a-InGaZnO4 (cooling rate 270 K/ps), O atom (bonded to 1 In and 3 Zn; 2.89 Å from the defect) at an O vacancy (charge 0; the missing O was bonded to 2 In and 2 Zn; nearest metals In at 1.4 Å, Zn at 2.0 Å, Zn at 2.0 Å, Zn at 3.3 Å and Ga at 3.3 Å)
functional: r2SCAN meta-GGA
remark: not checked against measurements; a learned potential made the glass; the structure isn't a minimum in HSE06; includes a lasting rearrangement of the glass; with the core hole its sign may differ
initial-state O 1s binding-energy shift (relative to its element's mean in the defect-free film): -0.24 eV
initial-state O 1s binding-energy shift (relative to the same atom without the defect): 0.05 eV